{"formula": "C10H14O4", "sg": "C2, monoclinic", "xc": "r2SCAN+rVV10 shifted to the HSE06 gap", "refractive index for 589 nm light polarised parallel to the b-axis": 1.59, "refractive index n at 38° from [100] (λ = 589 nm)": 1.60, "n (λ = 589 nm, E at 41° to c)": 1.63}
{"formula": "Al2 As2 O7 Sr1", "sg": "R32, rhombohedral", "xc": "r2SCAN", "mh (∥ ab) [m₀]": 25, "c-axis hole mass mh,c [m₀]": 3.7}
{"formula": "Au2Al2Se3S", "sg": "C2", "xc": "HSE06", "calculated E_gap [eV]": 2.72}
{"formula": "jeremejevite (Al6(BO3)5F3)", "xc": "r2SCAN", "electron effective mass in the ab plane [m₀]": 0.61, "me* along c [m₀]": 0.66}